DFT results

r²SCAN+rVV10 predicts that FrRbTe2 (Pnma) has a nearest neighbours (Te–Te) of 2.79 Å, a nearest neighbours (Rb–Te) of 3.70 Å and a nearest neighbours (Fr–Te) of 3.90 Å.

HSE06 predicts that CsUCl6 (R-3m) has a calculated band gap of 3.7 eV.